crystal; symmetry; theory; result
intermetallic CaNiIn5; P4/mmm, No. 123; revTPSS; volume per atom 22.0 Å^3/atom
SrCa(CO3)2; Pmc21, No. 26; r2SCAN+rVV10; theoretical E_gap 4.99 eV
Ba2B10O17; P-1; HSE; theoretical E_gap 7.63 eV
RbSbS3; P21, No. 4; AFQMC on cohesion (against r2SCAN+rVV10); ΔE_coh (AFQMC − DFT) -0.07 eV/atom